* amorphous InGaZnO4, In atom (with a share of the trapped electrons; neighbours O at 2.12, 2.18, 2.19 and 2.27 Å; nearest metal Ga at 2.69 Å; 5.23 Å from the defect) at interstitial H (charge -1; as a hydroxyl; nearest metals Ga at 2.4 Å, Zn at 2.7 Å, In at 2.7 Å, Ga at 2.9 Å and Ga at 3.0 Å): r2SCAN ΔSCF (remark: not checked against measurements; a learned potential made the glass; metals trap two of the electrons, and in HSE06 such forms are almost never as stable as charge +1; includes a lasting rearrangement of the glass; without the cell's charged background, about 0.2 eV higher per unit of positive charge) core-level In 3d binding-energy shift (relative to its element's mean in the defect-free film) -0.48 eV